La-for-Hf substitution in a monoclinic HfO2(001) stack with TaC(001) electrodes on both sides, 2.6 Å from the outermost atomic plane of the electrode at interface 1, coordinated by 1 C and 5 O, 7.5×10¹³ cm⁻²; LAK (remark: one site in one model; includes another atom's leaving its site); number of electrons the electrode gains from the defect, from Bader analysis: -0.32; lanthanum Bader charge: 1.96 e